r²SCAN gives K2Cu2STe [Amm2] a ΔEf of -0.76 eV atom⁻¹.

r²SCAN predicts that In2Ga2N3As [P3m1] (-1.6% [0001] uniaxial strain) has an electronic DOS in a window of about ±0.2 eV centered on the Fermi energy of 0.061 states/eV per atom, a strain energy of 2.464 meV/atom and an axial stress under uniaxial loading (tensile positive) of -3.042 GPa.